| Formula | Symmetry | Case | Functional | Result | observed |
|---|---|---|---|---|---|
| CdPbAsCl | P3m1 | at 4.5 GPa | rev-vdW-DF2 | lattice constant a 3.429 Å; lattice constant c 19.01 Å; density 7.379 g/cm³; mean distance to the nearest neighbour 2.802 Å; shortest distance from Pb to its first shell of neighbours 2.823 Å; longest distance from Pb to its first shell of neighbours 3.429 Å | - |
| HfC | P63mc | (0001) plane strained biaxially by -1.5% | r²SCAN | energy relative to the unstrained cell 3.939 meV/atom; mean in-plane stress, positive in tension -2.802 GPa | - |
| ordered AlSb0.25P0.25As0.5 | Pm | +1.5% axial strain in the [001] direction | PET-MAD-S 1.6 (machine-learned potential) | lowest optical phonon at the zone centre (negative if imaginary) 59.47 cm⁻¹ | - |
| Co | Fm-3m | - | PBEsol | elastic Debye temperature 526.2 K | Debye temperature 410 K (cubic) |
| Ga2AlAs3 | Imm2 | - | GFN1-xTB (tight binding) | volume 23.2 Å³/atom | - |
| boron carbide (B13C2) | - | (10-10) plane strained biaxially by +1.5% | r²SCAN | volume 7.6 Å³/atom | - |
| TiNbN2 | P-6m2 | - | PET-OMAD-S (machine-learned potential) | shear modulus (Hill average) 145.4 GPa; Young's modulus (Hill average) 370.3 GPa; elastic constant C11 491.3 GPa; elastic constant C12 169.9 GPa; elastic constant C13 157.2 GPa; elastic constant C33 503.3 GPa | - |
| As2S3 | P-1 | -2.25% axial strain in the [100] direction | HSE06@PBE | calculated band gap 2.49 eV | unstrained As2S3 (amorphous): optical gap 2.32 eV (300 K, liquid quenched) |
| TmMn4C4 | P42/nmc | - | PBE | lattice constant a 4.865 Å; lattice constant c 6.979 Å | - |
| Se | P3121 | (0001) plane strained biaxially by +1.5% | PBE+D3(BJ) | strain normal to the (0001) plane -0.790 % | - |
| Li4BaMgSi2 | Pmm2 | - | r²SCAN | density of states within about 0.2 eV of the Fermi level 0.123 states/eV per atom | - |
| Fe2Ni5 | C2/m | +4.5% biaxial strain in the (001) plane | PBEsol | volume 11.0 Å³/atom | - |